Within r2SCAN+rVV10, the etch step (*Si)2(*SiCl)Si• + IF5(g) → (*Si)2(*SiCl)SiF + IF4(g) (the dangling bond taking F from IF5) on Si(100)-(2×1), with one Cl on each dimer atom (1.18 nm² cell) (remark: this method missed its lab check on barriers; its electronic state is in doubt; semilocal DFT tends to lower or remove radicals' barriers) is found to have a reverse barrier (from the adsorbed products) of 1.89 eV and an overall barrier (largest rise from any state to a later one, desorption included) of 0.36 eV. Within HSE06-D3(BJ)//r2SCAN+rVV10 with a CCSD(T) cluster correction, the etch step (*O)Si(OH)3 + H2O(g) + NH3(g) → *OH + NH3(g) + Si(OH)4(g) (H2O breaking the last Si-O back bond, with NH3 as the proton's relay; once the site has reacted with 1 H2O) on α-quartz SiO2(0001) with a geminal silanol density of 9.7 nm⁻² (supercell cross-section 1.44 nm²) (remark: r2SCAN+rVV10 missed its lab check on barriers; other bonds change too) is found to have a reverse barrier (from the adsorbed products) of 0.37 eV and an overall barrier (largest rise from any state to a later one, desorption included) of 1.97 eV.